| compound | space group | theory | net magnetic moment [μB/atom] |
|---|---|---|---|
| CsCuMnSe₃ | P2₁/m | r2SCAN+rVV10 | 0.5 |
| Mn₂S₆Ta | C2/m | r2SCAN+rVV10 | 0.0 |
| Ca5Al3 | I4/mcm | r²SCAN | 0.0 |
| O₆Pd₂Rh | P4₂/mnm | r²SCAN | 0.2 |